Computed values

At the HSE06 level, MnNi6Sb (space group P-6m2) (remark: not the ground state) shows a N(E) within ~0.4 eV of EF of 0.343 states/eV per atom, a spin polarization around the Fermi energy of -25.46 % and a maximum spin magnetic moment on a single atom of 4.065 μB.
According to r2SCAN, Mn4CrNb5 (space group P4/mmm) has a cell volume per atom of 14.4 Å³ per atom.
According to r2SCAN, a Bi dopant on a Sb site (Bi_Sb) (9-fold site) in Pd6BaSb4 (space group P-6m2) (1 in 12) has a N(E) within ~0.4 eV of EF of 0.467 states/eV per atom.
At the HSE06 level, Mg4Hf4SbAs3 (space group Amm2) shows a formation energy per atom of -0.58 eV per atom.
At the HSE06 level, a (100)-oriented surface of Zr5HfN5 (space group C2/m) (14.5 Å film) shows a WF of 2.81 eV.
At the PBEsol level, a (101)-oriented surface of Ga6La (space group P4/nbm) (4.7 Å film) shows a WF of 3.47 eV.
At the HSE06 level, a neutral Y vacancy defect (v_Y) (next to 8 Al, 2 Y and 4 Zn) in Al3ZnY2 (space group Fmmm) (36-atom cell) shows a N(E) within ~0.4 eV of EF of 0.386 states/eV per atom.
According to PBEsol, Al3IrMg2 (space group P6_3/mmc) has a N(E) within ~0.4 eV of EF of 0.396 states/eV per atom.
According to r2SCAN+D3(BJ), Cu2SiGeO6 (space group Pmm2) has a formation energy per atom of -1.66 eV per atom.
According to r2SCAN+rVV10, the (10-10) surface of MgRh2 (space group P63/mmc) (13.2 Å film) has a WF of 4.12 eV.
At the HSE06+D3(BJ) level, Hf3ZrTaS10 (space group P3m1) shows a N(E) within ~0.4 eV of EF of 0.164 states/eV per atom.
According to EAM (force field), a (100)-oriented surface of CuCo7 (space group Imm2) (3.7 Å film) has a specific surface energy of 2.24 J/m2.